First-principles data

According to transition-state theory on rev-vdW-DF2//r2SCAN+rVV10, the reaction N-H* + Hf(NMe2)4 → N-Hf(NMe2)3* + HNMe2 (Hf(NMe2)4 = tetrakis(dimethylamido)hafnium) at a full inhibitor layer of acetylacetone (enol) (bound by Hacac + NH2* → C5H7O2* + NH3; 3.4 per nm²) on amorphous Si3N4 film surface with NH2 and NH site densities of 4.3 and 4.3 nm⁻², respectively (surface cell area 1.16 nm², p = 10 Pa) (remark: not checked against measurements; from a constrained structure, not a true saddle; its edge-sharing tetrahedra may be unusually reactive; one patch of a glass that a learned potential made; the final products' energy is unknown; the slab has a lower form; with estimated vibrations) has a log₁₀ of the net reaction rate per surface site (s⁻¹) at 150 °C, side reactions ignored of -68.4, a log₁₀ of the net reaction rate per surface site (s⁻¹) at 250 °C, side reactions ignored of -56.6 and a log₁₀ of the net reaction rate per surface site (s⁻¹) at 350 °C, side reactions ignored of -48.6.
According to rev-vdW-DF2//r2SCAN+rVV10, the reaction O-H* + (O)2BCl* → (O)3B* + HCl (later ligand exchange; following O-H* + BCl3 → O-BCl2* + HCl and then O-H* + O-BCl2* → (O)2BCl* + HCl; the grafted B is bonded to two O of the surface) on amorphous SiO2 with 4.1×10¹⁴ OH/cm² (cell cross-section 1.45 nm² parallel to the surface) (remark: r2SCAN+rVV10 missed its lab check on barriers; may be largely strain; one patch of a glass that a learned potential made) has an activation energy from the start of the reaction path of 1.81 eV and a reverse activation energy from the adsorbed products of 0.52 eV.